Computed values

RbSbO3 (Pn-3) by HSE06 -> computed band gap 3.7 eV
InCu3PtTm (P63/mmc) by r²SCAN (remark: 4f levels left out) -> computed band gap 0.0 eV
TiAgF6 (P-1) by HSE06 -> computed band gap 3.0 eV
AlLiTe2 (R3m) by r²SCAN+D3 -> computed band gap 0.8 eV
LiScZrO4 (P2/c) by HSE06 -> computed band gap 5.8 eV
Mn2CrRb3P3 (Cmme) by r²SCAN -> computed band gap 0.0 eV
FePO4 (Cc) by PBE -> computed band gap 1.7 eV
CaSm2BeO5 (Pnma) by HSE06 (remark: 4f levels left out) -> computed band gap 4.5 eV